Simulation summary

We ran AM05 on YScGa2O4Se2 (space group I4mm) (remark: doubtful: it includes the strain energy of another functional's geometry) and found that its ΔE_mix vs. P4mm YGaO₂Se and P4mm ScGaO₂Se is 0.340 meV atom⁻¹.